Formula & Space group & Functional & E_mix (ref. MnPd₄Zn₃ and MnPt₄Zn₃, both Pmmm) [meV per atom] & Voigt-Reuss-Hill Poisson ratio ν_VRH & vL (polycrystal) [km/s] & vt (polycrystal) [km/s] & Debye temperature ΘD from the average sound velocity [K] \\
\hline
MnPdPt₃Zn₃ & #47 & DFT (PBEsol) & -13.46 & 0.328 & 4.555 & 2.303 & 318.9 \\